Computed values

compound	space group	system	functional	result
TiReS2Te2	P3m1	-	r²SCAN+D3(BJ)	near-Fermi-level density of states (DOS, window half-width ≈ 0.2 eV) 0.743 states/eV per atom
titanium aluminide	Pmma	-	LDA (VWN)	near-Fermi-level density of states (DOS, window half-width ≈ 0.2 eV) 1.036 states/eV per atom; average Fermi velocity 2.180 10⁵ m/s
zirconium molybdenum silicide ZrMoSi	P-62m	-	r²SCAN	near-Fermi-level density of states (DOS, window half-width ≈ 0.2 eV) 1.054 states/eV per atom
Ta-Li compound Ta3Li2	I4/mmm	-	r²SCAN	near-Fermi-level density of states (DOS, window half-width ≈ 0.2 eV) 0.703 states/eV per atom
titanium platinum germanide TiPtGe	P-62m	-	HSE12+SOC	near-Fermi-level density of states (DOS, window half-width ≈ 0.2 eV) 0.306 states/eV per atom
PdGeTe	F-43m	-	AM05	near-Fermi-level density of states (DOS, window half-width ≈ 0.2 eV) 0.204 states/eV per atom; average Fermi velocity 5.457 10⁵ m/s; isotropic shear modulus μ (Hill approximation) 20.68 GPa; VRH Young's modulus 57.59 GPa; C11 126.9 GPa; C12 69.96 GPa
L11 PtCu	R-3m	-	LDA (VWN)	near-Fermi-level density of states (DOS, window half-width ≈ 0.2 eV) 0.433 states/eV per atom; average Fermi velocity 7.295 10⁵ m/s
Mo-Nb-Ru-Cu compound MoNbRuCu	P2/m	lattice fixed to that of TaNbRuCu	HSE	near-Fermi-level density of states (DOS, window half-width ≈ 0.2 eV) 0.635 states/eV per atom; average Fermi velocity 4.705 10⁵ m/s
Rh-Zn-Ga compound RhZn2Ga	P63/mmc	-	HSE	near-Fermi-level density of states (DOS, window half-width ≈ 0.2 eV) 0.384 states/eV per atom
Ta-Rh compound TaRh	Pmma	lattice fixed to that of MoRh	WC	near-Fermi-level density of states (DOS, window half-width ≈ 0.2 eV) 0.879 states/eV per atom; average Fermi velocity 4.424 10⁵ m/s
AlB2-type titanium diboride	-	+2.4% (10-10) biaxial strain	HSEsol	near-Fermi-level density of states (DOS, window half-width ≈ 0.2 eV) 0.103 states/eV per atom; energy difference ΔE with respect to the unstrained lattice 19.84 meV per atom; average of the two in-plane principal stresses (tension taken as positive) 15.31 GPa
iridium germanide IrGe	Pnma	lattice fixed to that of IrSi	r²SCAN	near-Fermi-level density of states (DOS, window half-width ≈ 0.2 eV) 0.414 states/eV per atom